First-principles data

## AuBe5-type ZrNi5 (space group F-43m, cubic)
r2SCAN results
mean Bader basin volume (Zr): 12.5 Å³
mean Bader basin volume (Ni): 12.2 Å³

## La2TaVN5 (space group P21, monoclinic)
r2SCAN results
mean Bader basin volume (La): 18.1 Å³
mean Bader basin volume (Ta): 10.8 Å³
mean Bader basin volume (V): 8.0 Å³
mean Bader basin volume (N): 13.9 Å³

## Ta2Ni9Al (space group P4/mmm, tetragonal)
r2SCAN results
mean Bader basin volume (Ta): 12.3 Å³
mean Bader basin volume (Ni): 12.2 Å³
mean Bader basin volume (Al): 5.6 Å³

## Bi2NpO6 (space group Pnnm, orthorhombic)
r2SCAN+U results
mean Bader basin volume (Bi): 20.3 Å³
mean Bader basin volume (Np): 14.6 Å³
mean Bader basin volume (O): 16.1 Å³